{"compound": "α-cristobalite-type SiO2(101) with a surface NH2 concentration of 4.9 × 10¹⁸ m⁻²", "system": "Cl atom (bonded to Hf; one of 4 alike) of intact adsorbed HfCl4, at a coverage of 0.61/nm²", "method": "PBEsol ΔSCF on r²SCAN+rVV10 geometries", "remark": "not checked against measurements; one of several forms of this termination; the surface is metastable, as it has a lower form", "Cl 2p3/2 core-level shift (CLS) from the line of Cl bound to Hf in gas-phase HfCl4 [eV]": -3.07}
{"compound": "monoclinic O2Zr", "system": "point defect B_i", "method": "HSE06 hybrid DFT", "remark": "a lower state may be missing; the host's gap may be too narrow; this method missed its lab check", "transition level ε(3-/+) measured from the VBM [eV]": 4.75, "transition level ε(3-/+) measured down from the CBM [eV]": 0.54}
{"compound": "clean Co(0001) surface", "system": "surface Co atom (bonded to 9 Co, and to N of the adsorbate; 0.2 Å above the adsorbate-free surface's top heavy atom; one of 2 alike) beside the adsorbed product of the step SiH3(NiPr2) → SiH3* + NiPr2*, at a coverage of 1.19/nm²", "method": "RPBE ΔSCF on r²SCAN+rVV10 geometries", "remark": "its lab check passed, but had no case like this; its calibration, in a metal, may not carry over; the product may have lower forms; about the mean of a spin-split line", "Co 2p3/2 core-level binding energy relative to EF (calibrated against one experimental peak) [eV]": 778.20}
{"compound": "monoclinic HfO2", "space_group": "P21/c", "system": "La on Hf's site next to Si on Hf's site, charge -1, C1 symmetry, local vibrational mode: the highest of 3, mainly a stretch of O-Si", "method": "r2SCAN meta-GGA", "remark": "its lab check passed, but had no case like this; the structure may be metastable in r2SCAN", "harmonic frequency [cm-1]": 955, "ω_harm (defect ²⁸Si → ³⁰Si) [cm-1]": 950, "harmonic wavenumber after ¹⁶O → ¹⁸O isotopic substitution of one oxygen atom 1.63 Å from the defect's silicon [cm-1]": 915}